crystal	system	theory	remark	reaction energy (each species adsorbed separately) [eV]
MoOI3(ads) → MoOI2(ads) + I(ads) on Mo(110) at an O precoverage of 8.0 nm⁻²	1.12 nm² cell	rev-vdW-DF2	this method puts whole depositions too far uphill; the layer rearranges into a higher form than its reference, and a lower one may exist	-0.23
the reaction acac* + N2H4* → Hacac* + NH2NH* on Ru(0001)	Hacac: acetylacetone (enol), acac: acetylacetonate	RPBE//rev-vdW-DF2	not checked against measurements	-0.13